Within RS-DDH, tetragonal YScCu2O2Se2 [P4mm] is found to have a calculated band gap of 2.0 eV.
Within HISS, a (10-10) film of Hf6Sb2As (about 13 Å thick (on the ordered crystal's own axes), with Ti for the outermost Hf) is found to have a calculated band gap of 0.0 eV.
tetragonal intermetallic MnNi2Cu [I4/mmm] was studied in HSE, where its calculated band gap equals 0.0 eV.
Within HSE, the (11-20) surface of Zn2WMoN4 [P-6m2] (5.8 Å film) (remark: doubtful: the run may have ended in a false, metastable or unconverged electronic or spin state) is found to have a calculated band gap of 0.0 eV.
A (11-20) film of titanium rhodium germanide TiRhGe (about 9 Å thick (on the ordered crystal's own axes)) was studied in HSE, where its calculated band gap equals 0.0 eV.
Within HSE, a sheet of monoclinic NbW2S3Te3 [Cm] (2 layers) is found to have a calculated band gap of 0.0 eV.
The (0 1 0) surface of orthorhombic intermetallic Sr3Zn2Sn2 [Immm] (12.0 Å film) was studied in GGA-PBEsol, where its calculated band gap equals 0.0 eV.
The (110) surface of TiV3 [Cmcm] (9.9 Å film) was studied in GGA-PBEsol, where its calculated band gap equals 0.0 eV.
Within TM, the (1 1 0) surface of tetragonal intermetallic HfZrBi [I4mm] (13.2 Å film) is found to have a calculated band gap of 0.0 eV.
Experiment gives bulk SrRh2 (C15, Fd-3m) a band gap of 0 eV (a metal, no gap). The (10-10) surface of SrRh2 [P63/mmc] (9.3 Å film) was studied in HSE, where its calculated band gap equals 0.0 eV.
The (010) surface of GeSi5 [P21/m] (7.7 Å film, hydrogen-capped) was studied in BEEF-vdW, where its calculated band gap equals 1.4 eV.
The (1 0 0) surface of monoclinic yttrium scandium gallium nitride Y2Sc3GaN6 [C2/m] (20.6 Å film) was studied in rVV10, where its calculated band gap equals 0.3 eV.
Within HSE, the (100) surface of Ba2AgSbO6 [I4/m] (5.6 Å film) is found to have a calculated band gap of 1.5 eV.
The (100) surface of K2CdGeSe4 [I-42m] (7.9 Å film) was studied in HISS, where its calculated band gap equals 3.6 eV.
Within HSE, orthorhombic lanthanum indium gallium germanide La6In2GaGe [F222] is found to have a calculated band gap of 0.0 eV.
Within BEEF-vdW, the (0 1 0) surface of orthorhombic magnesium rhodium telluride Mg5Rh6Te [Cmmm] (19.7 Å film) is found to have a calculated band gap of 0.0 eV.
Within HSE, the (1 0 0) surface of tetragonal Sc4SiTe3 [I4/mmm] (8.5 Å film) is found to have a calculated band gap of 0.0 eV.
monoclinic Ag4TeSe2S3 [C2/m] was studied in WC, where its calculated band gap equals 0.0 eV.
tetragonal intermetallic CrIr2Rh [I4/mmm] was studied in HSE, where its calculated band gap equals 0.0 eV.
Experiment gives bulk AgCl (Fm-3m) a band gap of 3.2 eV (298 K). The (11-20) surface of rhombohedral silver chloride AgCl [R3m] (6.3 Å film) was studied in HISS, where its calculated band gap equals 3.8 eV.
hexagonal intermetallic Mg5Cu [P-62m] was studied in rVV10, where its calculated band gap equals 0.0 eV.
Within GGA-PBEsol, orthorhombic AlSiP3 [Pnma] is found to have a calculated band gap of 0.2 eV.
Within HSE, the (0 0 1) surface of orthorhombic intermetallic SrIrIn2 [Cmcm] (16.1 Å film) is found to have a calculated band gap of 0.0 eV.
Within HSE, the (1 0 0) surface of tetragonal intermetallic Zr2Co2Al [P4/mbm] (3.4 Å film) is found to have a calculated band gap of 0.0 eV.